We ran DFT (PBEsol) on Ti₃VN₅ (Cm) and found that its ΔH_f is -1.51 eV/atom.
When Sc₂In₂N₃ (P4/mmm) is calculated with DFT (r2SCAN), the net spin moment is 0.00 μB/atom.